Computed values

bare (0001) face of ruthenium, reaction AlEt3 → AlEt2* + Et* (AlEt3 = triethylaluminium) at a full inhibitor layer of aniline (bound by aniline → C6H6N* + ½ H2; 1.9 per nm²), 1.57 nm² supercell
functional: rev-vdW-DF2//r²SCAN+rVV10
remark: not checked against measurements
reaction energy (from the separated reactants to the adsorbed products): -2.17 eV

bare (110) face of molybdenum, reaction Ru(tmm)(CO)3 → C7H5O3Ru* + H* (by C-H scission; Ru(tmm)(CO)3 = tricarbonyl(trimethylenemethane)ruthenium) at a full inhibitor layer of 3-hexyne (bound by hexyne → C6H9* + ½ H2; 3.3 per nm²), less one molecule per cell,, 1.54 nm² supercell
functional: optB88-vdW//r²SCAN+rVV10
remark: not checked against measurements
reaction energy (from the separated reactants to the adsorbed products): -1.30 eV

amorphous SiO2 with 4.1 OH per nm², reaction [C2F3O2]* + Mo(CO)6 → [C2F3O2]Mo(CO)5* + CO at a full inhibitor layer of CF3COOH (bound by CF3COOH + OH* → C2O2F3* + H2O; 3.4 per nm²), less one molecule per cell,, 1.45 nm² cell
functional: HSE06-D3(BJ)//r²SCAN+rVV10
remark: not checked against measurements; one patch of a glass that a learned potential made; the separated products may be too high; the slab has a lower form
reaction energy (from the separated reactants to the separated products): 0.90 eV

amorphous Al2SiO5, reaction Al-O + HF → Al-F + H-O of one molecule with one Al-O bond, lowest found in a search over such bonds
functional: PBE0-D3(BJ) on r²SCAN+rVV10 geometries
remark: the same calculation in r2SCAN+rVV10 missed its lab check on reaction energies; a learned potential made the glass; the search is unsure in glasses with a metal; the attacked bond doesn't fully break
reaction energy (from the free gas and the empty glass, negative if favourable): -1.96 eV

WO₂Br(ads) → WOBr(ads) + O(ads) on the W(110) surface
functional: optB88-vdW//rev-vdW-DF2
remark: this method puts whole depositions too far uphill
reaction energy (each species adsorbed separately): -0.92 eV

vitreous HfO₂, reaction Hf-O + H2 → Hf-H + H-O of one molecule with one Hf-O bond, bond selected as typical, Hf–O distance 2.2 Å, first shell of 8 O for the attacked Hf and 3 Hf for the leaving O, Hf–O–Hf angles involving the bond 103°, 144°
functional: r²SCAN on r²SCAN+rVV10 geometries
remark: the same calculation in r2SCAN+rVV10 missed its lab check on reaction energies; a learned potential made the glass; other bonds change too; the search is unsure in glasses with a metal; the attacked bond doesn't fully break
reaction energy (from the free gas and the empty glass, negative if favourable): 2.18 eV